Q: What does rev-vdW-DF2 give for SiH3 on Si-terminated MnP-type RhSi(011) (cell axes b < a < c) pre-covered with 8.8 Cl/nm² (slab cell with a surface area of 1.58 nm²)?
A: The nearest-neighbour Si_ads–Rh_surf distance is 2.37 Å, the nearest-neighbour H_ads–Rh_surf distance is 1.69 Å and the d_max(Si-H) within the adsorbate is 1.73 Å.